{"compound": "α-Zn3P2", "space_group": "P42/nmc", "method": "HSEsol", "computed minimum direct band gap [eV]": 1.122, "experimental value": "band gap = 1.5 eV (300 K, direct)"}